{"compound": "CaYAuSn", "space_group": "F-43m", "system": "(110) surface, 7.8 Å film", "method": "optB88-vdW", "vacuum work function [eV]": 3.68}
{"compound": "FeAlSi", "space_group": "I4mm", "system": "neutral V_Al center, 27-atom cell, from the pure elements", "method": "DFT-r2SCAN", "formation energy [eV]": 1.12}